According to PET-MAD-S 1.6 (machine-learned potential), AuZrSrLi (space group No. 216) has a V/N of 22.8 Å^3/atom.
At the HSE06 level, MnFeB2 (space group Imm2) shows a calculated energy gap of 0.00 eV.
At the PET-OMAD-S (machine-learned potential) level, Hg3MgS2Te2 (space group No. 6) (remark: without LO-TO splitting) shows a highest optical phonon frequency at Γ of 340 1/cm.
According to WC, Ga2Ru2LuB (space group No. 123) (remark: doubtful: it includes the strain energy of another functional's geometry) has a formation enthalpy of -0.54 eV per atom.
According to rev-vdW-DF2, Sc3CoNi2 (space group P4/mmm) has a density of electronic states g(E) within roughly 0.4 eV on either side of the Fermi level of 0.668 states/eV per atom, a spin polarisation in the vicinity of the Fermi level of 1.56 % and a max. atomic spin moment ms of 0.376 μ_B.
According to r2SCAN, NiSrTeO6 (space group No. 149) (biaxial ε∥ = +1.2%, (0001) plane) has a ΔE vs. the undeformed cell of 3.297 meV/atom and an average of the two in-plane principal stresses (tension taken as positive) of 3.297 GPa.
According to r2SCAN, bismuth niobate (space group No. 36) (biaxial ε∥ = +2%, (001) plane) has a ΔE vs. the undeformed cell of 8.664 meV/atom and an average of the two in-plane principal stresses (tension taken as positive) of 4.927 GPa.
At the PBEsol level, Ga2Rh3Mo (space group No. 123) shows a K0 of 240 GPa.